1. wurtzite gallium nitride [No. 186], vacant Ga site next to H at an interstitial site, in its lowest form at each charge: hybrid DFT (HSE06) (remark: the spin is unsure; not checked against measurements) acceptor ionization energy (0/-) 1.32 eV, pressure derivative of the (0/-1) level position above the valence-band maximum -5 meV/GPa, d[E<sub>C</sub> − ε(0/-1)]/dP 43 meV/GPa
2. the third transition state in the aqueous cleavage of the B-N bond of B(OH)2-NHBH2 (a cluster model of boron nitride) by HF, 3 further explicit waters, etchant at 1 mol/L, associative path; at this point: B-N breaks: B3LYP-D4/C-PCM B–N distance to the leaving group 1.897 angstrom, unsigned wavenumber of the imaginary mode 212 1/cm
3. gaseous Zr(O)H2⁻, doublet, anion of: dihydridooxozirconium: ωB97X-D3(BJ) Zr-O internuclear distance 1.762 angstrom, distance from the zirconium centre to a ligand hydrogen atom 1.965 angstrom, H–Zr–H angle 116 degrees, H–Zr–O valence angle 110 degrees
4. Al(110) slab, initially bare, with N surface coverage of 13.3 atoms per square nanometre, reaction N(g) → N(surface), 0.90 nm² cell: rev-vdW-DF2//r2SCAN+rVV10 (remark: r2SCAN+rVV10 missed its lab check; a rebuilt layer, which a real surface needn't reach) mean energy of reaction for building up this coverage from zero -7.35 eV